Calculated properties

formula & space group & system & functional & remark & substitution energy [eV] \\
\hline
rhombohedral Zr$_2$V$_3$Ir & #166 & substitutional tantalum impurity at the vanadium site, 1 in 12 & LDA & doubtful: it includes the strain energy of another functional's geometry & 0.2 \\
orthorhombic AgAlSSe & #24 & substitutional germanium impurity at the aluminum site, 1 in 8 & LDA & doubtful: it includes the strain energy of another functional's geometry & 2.6 \\
AgInGeS4 & I-4 & Se substituting for S, 1 in 20 & LDA & doubtful: it includes the strain energy of another functional's geometry & 0.4 \\
cubic MnPdCu$_4$ & #216 & substitutional magnesium impurity at the manganese site, 1 in 4 & HSE06 & doubtful: it includes the strain energy of another functional's geometry & -0.3 \\
Hf2SnS4Se2 & P3m1 & P substituting for S (site 4 of 4), 1 in 16 & rVV10 & - & 2.5 \\
MnB & Cmcm & Zr substituting for Mn, 1 in 12 & r²SCAN & - & 1.2 \\
tetragonal ordered TiPtCuIn$_{0.5}$Al$_{0.5}$ & #115 & substitutional tungsten impurity at the titanium site (14-fold site), 1 in 8 & PBEsol & - & 2.5 \\
CsCl-type CoGa & - & substitutional tin impurity at the cobalt site, 1 in 16 & r2SCAN+rVV10 & - & 2.7 \\